First-principles data

| Crystal | Symmetry | Case | Functional | Remark | Result |
|---|---|---|---|---|---|
| oxygen vacancy (V_O) close to the interface between amorphous Al₂O₃ and amorphous InGaZn₄O₇ | - | 6.7 Å into the amorphous InGaZn4O7 from interface 2, total charge 0, reaction: the O vacancy + H2 → 2 H on its cations | HISS | one path at one site in one model; the products have a lower arrangement; not checked against measurements | reverse barrier 1.19 eV; ΔE_rxn -0.29 eV |
| amorphous InGaZnO4 of low density (4.75 g/cm³) | - | In atom (bonded to 5 O at 2.06 to 2.22 Å), defect-free, quenched sample 3 | r2SCAN with semicore states | such values missed their lab check, which had only other elements; a learned potential made the glass | C_Q(¹¹⁵In) 208 MHz |
| a 2-atom Ag cluster on α-cristobalite SiO2(101) with 4.9 single silanols per nm² | - | lowest form found, unreacted with the surface | HSE06+D3(BJ)//r2SCAN+rVV10 | the same calculation in r2SCAN+rVV10 missed its lab check | energy per atom to break the cluster up completely into isolated adatoms on the surface 0.92 eV; single-atom removal energy, referenced to an isolated adatom on the surface 1.85 eV; E_bind per atom, free-atom reference (positive = stable) 1.22 eV |
| bare TiN(100) slab | - | reaction Ru(C6H6)(chd) → Ru(chd)* + C6H6* (Ru(C6H6)(chd) = (benzene)(1,3-cyclohexadiene)ruthenium) at a full inhibitor layer of butanethiol (bound by BuSH → C4H9S* + ½ H2; 5.6 per nm²), less one molecule per cell,, supercell area 1.78 nm², p_gas = 10 Pa | transition-state theory on r2SCAN+rVV10 | not checked against measurements; from a constrained structure, not a true saddle; its electronic state is in doubt; the inhibitors move aside, over an unknown barrier; the reference layer relaxed to a lower form; with estimated vibrations | log10 A (s⁻¹), reaction from the adsorbed state, 250 °C 13.0; log k (base 10, k in s⁻¹) for the surface reaction from the adsorbed state at 250 °C -28.3 |
| InP | - | complex formed by oxygen replacing phosphorus and nitrogen replacing phosphorus (O_P–N_P), charge 0, Cs symmetry, local vibrational mode: the 6th highest of 6, in a phonon gap | DFT (r2SCAN) | its lab check passed, but had no case like this | harmonic ¹⁶O → ¹⁸O isotope shift for the defect O atom -5.8 cm^-1 |
| cubic Cu | Fm3̄m | atomic sulfur adsorbed on the (111) surface, unreconstructed stepped (332) surface with 11.7 Å wide terraces separated by close-packed, {111}-microfaceted B steps, one S every 7.6 Å along the step direction | DFT-PBEsol | not checked against measurements | step-edge binding energy Eb (most favourable terrace site to most favourable step site, positive for attraction to the step) 0.31 eV; change in step energy per unit length on moving S from the terrace to the step -41 meV/Å; log10 enrichment factor of the preferred step site over the preferred terrace site from dilute-limit Boltzmann statistics at 25 °C 5.3; log10 enrichment factor of the preferred step site over the preferred terrace site from dilute-limit Boltzmann statistics at 200 °C 3.3; log10 enrichment factor of the preferred step site over the preferred terrace site from dilute-limit Boltzmann statistics at 400 °C 2.3 |
| the reaction RhF6* + B* → RhF5* + BF* on Rh(111) | - | - | optB88-vdW//rev-vdW-DF2 | the same calculation in rev-vdW-DF2 missed its lab check | transition-state energy relative to the separately adsorbed reactants 0.49 eV |
| amorphous WO₃ with 4.1 OH/nm² (model of the native oxide on W) | - | reaction Ru(C6H6)(chd) → Ru(C6H6)* + chd (Ru(C6H6)(chd) = (benzene)(1,3-cyclohexadiene)ruthenium), supercell area 1.46 nm², p_gas = 10 Pa | transition-state theory on r2SCAN+rVV10 | this method missed its lab check on sticking probabilities; a lower path may exist; from a constrained structure, not a true saddle; its electronic state is in doubt; may be too low, as electrons probably enter the slab's coarsely sampled conduction band; one patch of a glass that a learned potential made; with estimated vibrations | log10 of net reaction events per site per second at 150 °C, disregarding competing reactions -10.1; log10 of net reaction events per site per second at 250 °C, disregarding competing reactions -8.5; log10 of net reaction events per site per second at 350 °C, disregarding competing reactions -7.3; log10 of net reaction events per site per second at 450 °C, disregarding competing reactions -6.5 |